At the HSE06 hybrid DFT level, AlBNSb in Pmm2, no. 25 (remark: without LO-TO splitting) shows a top zone-centre optical mode of 855 cm^-1.
At the HSE06 hybrid DFT level, ZrTi2CuCd2 in I4/mmm, no. 139 shows a magnetization M of 0.58 μB/atom.
According to BLYP+D3, Rb2Cs2OBr2 in I4/mmm (remark: doubtful: the gap is so narrow that the bands may be inverted) has an electron effective mass of 0.35 m0.
According to PBEsol+DMFT, BaRu2O6 in P-31m, no. 162 (on the lattice of CaRu2O6) has a largest paramagnetic-state d-shell local moment at long times of 0.461 μ_B, a max. instantaneous d moment of 1.728 μ_B and a quasiparticle mass renormalisation of 1.454.
At the PET-MAD-S 1.6+D3(BJ) (machine-learned potential) level, LaFBr2 in P63/mmc (-1.5% uniaxial strain along [11-20]) (remark: without LO-TO splitting) shows a top zone-centre optical mode of 313 cm^-1.
According to DFT (PBEsol), Ba4CuAuO4Cl2 in C2/m, no. 12 has a volume of 24.7 Å³/atom.
According to HSE06 hybrid DFT, Ba2PdLi in R3m, no. 160 has an average DOS within approximately ±0.2 eV of the Fermi level of 0.896 states/eV per atom and a ⟨vF⟩ of 3.026 10⁵ m/s.
According to r²SCAN+SOC, NbW2Pt3 in P4/mmm has an E_f of -0.33 eV per atom.